formula  system  functional  remark  ¹⁷⁷Hf A-tensor eigenvalue of smallest magnitude [MHz]  intermediate-magnitude principal value of the ¹⁷⁷Hf hyperfine tensor [MHz]  ¹⁷⁷Hf A-tensor eigenvalue of largest magnitude [MHz]
monoclinic hafnium(IV) oxide  nearest-neighbor Lu_Hf–W_Hf pair, charge -1, spin 1, about C1 symmetry, nucleus: Hf with 7 O at 2.04 to 2.24 Å, 3.41 Å from the atom with the most spin  DFT-HSE06  hardly checked against measurements for such a metal; the isotropic part lacks core polarization  7.85  8.31  8.87